{"compound": "yttrium gallium tin silicide YGaSnSi", "space_group": "#123", "system": "+2% equibiaxial strain in (110)", "method": "SG4", "volume [Å³/atom]": 20.9}
{"compound": "C4H5N3O2", "space_group": "P1", "method": "r²SCAN+D3(BJ)", "electron effective mass [m_e]": 2.65}
{"compound": "PSO", "space_group": "#139", "method": "SevenNet-0 (machine-learned potential)", "formation energy [eV/atom]": -0.06}
{"compound": "Rb2AgNiF6", "space_group": "Fm-3m", "method": "BLYP", "magnetic moment [μB/atom]": 0.10}